Calculated properties

Within r²SCAN, the Ti₄MnGaAl₂(110) surface (space group P4/mmm, tetragonal) is found to have a surface energy of 1.70 J/m2.

Within r²SCAN, Mn₄AlSnGe (space group I4/mmm, tetragonal) is found to have a density of 6.64 g/cm³, an energy above competing phases of 62 meV/atom, a cohesive energy of 3.50 eV/atom and a states at Fermi level of 0.38 per eV per atom.

Within r2SCAN+rVV10, TlFeTe₂ (space group P2₁/c, monoclinic) is found to have a volume of 31.3 Å³/atom.

Ba₂AgO₃ (space group Immm, orthorhombic) was studied in r²SCAN, where its volume equals 18.2 Å³/atom.

Cu3Ga2P4 (space group Amm2) was studied in PET-MAD, harmonic, on a structure that the potential relaxed and DFT didn't, where its lowest optical phonon at Γ (negative if imaginary) by a learned potential equals 13 cm⁻¹, its highest phonon at Γ without the LO shift by a learned potential equals 394 cm⁻¹, its lowest phonon among the waves that double the cell (negative if imaginary) by a learned potential equals 6 cm⁻¹, its most imaginary phonon (negative, or 0 if there is none) by a learned potential equals 0 cm⁻¹, its top of the phonon spectrum by a learned potential equals 394 cm⁻¹ and its mean phonon frequency by a learned potential equals 213 cm⁻¹.

Within HSE06, with r2SCAN's spin-orbit correction, In₁₃P₁₁S₃ (space group P3, trigonal) is found to have a calculated band gap in the cell of 1.06 eV.

A15 Nb₃Al (space group Pm-3n, cubic) (spin-unpolarized) was studied in r²SCAN, where its density equals 7.29 g/cm³, its cohesive energy equals 5.95 eV/atom and its states at Fermi level equals 1.647 per eV per atom. In the lab, Nb3Al (Pm-3n) shows a density of 7.29 g/cm³.

Within G0W0@r2SCAN, LiLu(NO₃)₃Cl (space group P1, triclinic) is found to have a least direct gap by G0W0 from r2SCAN of 8.34 eV and an excess of the least direct gap over the band gap by G0W0 from r2SCAN of 0.00 eV.

Within r2SCAN+rVV10, TiO(NO₃)₂ (space group C2, monoclinic) is found to have a volume of 12.0 Å³/atom.

Mg₃IrO₆ (space group R3, rhombohedral) was studied in HSE06, where its calculated band gap equals 1.88 eV.

Within r²SCAN, AgZrNSe (space group Pmn2₁, orthorhombic) is found to have a shear modulus of 41 GPa and a Young's modulus of 108 GPa.

RbLi₆Ni₂N₃ (space group R-3m, rhombohedral) was studied in r²SCAN, where its calculated least direct gap equals 0.40 eV.